DFT results

At the DFT (r2SCAN) level, TiNb₄ in C2/m shows a Debye temperature (elastic) of 273.3 K.

According to hybrid DFT (HSE06), ScZr₈ in P6/mmm has a calculated bandgap of 0.0 eV.

According to DFT-PBEsol, Al₄CO₄ in Cmc2₁ (+1% uniaxial deformation along [001]) has a calculated E_g^dir of 3.849 eV.

According to HSE06+D3(BJ), C₁₇H₁₀N₅O₈Se₄ in P1̄ (remark: doubtful: the cell isn't fully relaxed) has an effective mass of electrons of 4.90 m₀.

At the HISS level, ordered Ga₂S₀.₅Te₂.₅ in C2/m shows a density of electronic states g(E) within roughly 0.2 eV on either side of the Fermi level of 0.301 states/eV per atom.

According to TPSS, MgSiN₂ in Cm (remark: doubtful) has a hole effective mass m_h* harmonically averaged over directions of 1.290 m₀.

At the HISS level, Mo₄AuGeC₂ in P6̄m2 shows a calculated bandgap of 0.0 eV.

At the DFT-PBEsol level, GeSe2 in I-42d (+2.4% biaxial strain in the (001) plane) shows a V/N of 27 Å³ per atom.

According to PET-OMat-S (machine-learned potential), Ti3Mo5 in P4/mmm (remark: without LO-TO splitting) has an ω_max(Γ) of 265 1/cm.

According to rVV10, Fe₂MnNi in Fm3̄m has a formation energy per atom of 0.2 eV/atom.

At the r2SCAN+D3(BJ) level, KOsOBr₄ in C2/m (-2.4% uniaxial deformation along [001]) shows a calculated bandgap of 0.0 eV.

At the DFT-PBEsol level, Fe₂PtB₂ in P4/mbm (remark: doubtful) shows a MCA energy (positive for easy-axis anisotropy) of -0.106 meV per atom and a magnetocrystalline anisotropy constant K (K > 0 for an easy axis) of -1.774 MJ/m³.

According to DFT-PBEsol, Sc₂InSbO₆ in R3 (using the Sc₂BiSbO₆ cell parameters) has an incompressibility of 69 GPa.

At the revTPSS level, Ca3Al3Sn2NbO14 in P321 shows a formation energy per atom of -2.6 eV/atom.

At the MACE-MPA-0 (machine-learned potential) level, Co2Pd3Pt3 in Fmmm (remark: not the ground state) shows an incompressibility of 201 GPa.

At the rMS-RPBEl level, BaPtSi₃ in I4mm shows a density of electronic states g(E) within roughly 0.2 eV on either side of the Fermi level of 0.332 states/eV per atom.